LaBeCl5 (No. 2) was studied in r2SCAN+rVV10, where its magnetic moment equals 0.00 μB per atom.
ZrSeS2 (No. 11) was studied in HSE06, where its theoretical VBM–CBM gap equals 1.28 eV.
K4Hf5O12 (No. 164) was studied in HSE06, where its enthalpy of formation equals -3.06 eV per atom.
SrSi2O5 (No. 15) (nonmagnetic calculation) was studied in PBE, where its theoretical VBM–CBM gap equals 4.54 eV.
Within HSE06, gamma-bromoform (CHBr3) is found to have a theoretical Eg (direct) of 4.83 eV.
Within r2SCAN, LiLuO2 (No. 141) is found to have a mass per unit volume of 7.44 g cm⁻³, a ΔE vs. competing phases of 8 meV atom⁻¹ and a crystal binding energy relative to isolated atoms of 6.03 eV per atom.
Within r2SCAN, ScMn6GaGe5 (No. 187) is found to have a mass per unit volume of 7.21 g cm⁻³, a ΔE vs. competing phases of 15 meV atom⁻¹, a crystal binding energy relative to isolated atoms of 3.79 eV per atom and a Fermi-level density of states of 0.38 per eV per atom.
Measurements on MnCr2O4 (Fd-3m) find a saturation moment per atom of 0.171 μB (spinel, net moment below Curie temperature, conical spiral structure). Within r2SCAN+U, MnCr2O4 (Fd-3m) is found to have a largest local moment of 4.02 Bohr magnetons and a saturation magnetic polarisation Js of 0.15 T.
Within r2SCAN+rVV10, Be3As2 (P42/nmc) (species: H2O) is found to have an exothermicity of the H2O uptake reaction of 3.87 eV per molecule and a gravimetric H2O uptake in the first step of 5.1 %.
Within r2SCAN, LiRh2Al3 (No. 164) is found to have an enthalpy of formation of -0.88 eV per atom.
Within r2SCAN, Rb3YF6 (No. 139) is found to have a mass per unit volume of 3.25 g cm⁻³, a ΔE vs. competing phases of 103 meV atom⁻¹ and a crystal binding energy relative to isolated atoms of 4.62 eV per atom.
ScMnCo4 (F-43m) (pair: Mn Sc) was studied in PET-OMATPES, in a cluster expansion on structures that the potential relaxed and DFT didn't, where its critical temperature for disordering predicted by a machine-learned interatomic potential's cluster expansion equals 1160 K, its temperature of complete disorder from a cluster expansion fitted to a machine-learned potential equals 1220 K, its antisite fraction at 1000 K from an MLIP-based cluster expansion equals 7.5 % and its ordering energy from an MLIP-based cluster expansion equals 26 meV atom⁻¹.